Within GAM, a CePtSi(100) slab (space group I4₁md, No. 109) (d_slab = 10.2 Å) is found to have a DOS within ~0.2 eV of E_F of 4.458 states/eV per atom.
a Mg₅Sc₃(100) slab (space group I4/mmm, No. 139) (d_slab = 10.0 Å) was studied in r2SCAN, where its mean nearest-neighbour (NN) spacing equals 3.071 Å, its height difference between the highest and lowest nuclei in the film equals 8.362 Å and its shortest nearest-neighbor distance equals 3.051 Å.
AtPSr₂ (space group R3̄m, No. 166) was studied in LAK, where its atomic volume equals 36.8 Å³ per atom.
Within r2SCAN+rVV10, a Ta substitutional on Sn in Sb₂SnTe₄ (space group R3̄m, No. 166) (1 of 4 replaced) is found to have a net magnetic moment of the simulation cell (spin only) of 3 μB and a maximum local spin moment of 1.713 μB.